Compound  Case  Method  Remark  Core-level Si 2p3/2 binding-energy shift (relative to Si bonded to 3 O and C in gaseous Si(nPr)(OMe)3) [eV]
amorphous SiO2 with 4.1 OH per nm²  Si atom (in C4H10OSi; bonded to O and C, and to 2 O of the surface) of the adsorbed product of the step O-H* + O-Si(nPr)(OMe)2* → (O)2Si(nPr)(OMe)* + MeOH (earlier: Si(nPr)(OMe)3 binds at O-H and loses OMe as MeOH), coverage 0.69 per nm²  HSE06 ΔSCF on r2SCAN+rVV10 geometries  not checked against measurements; one small patch, and a learned potential made the glass; the surface is metastable, as it has a lower form; the product may have lower forms  1.02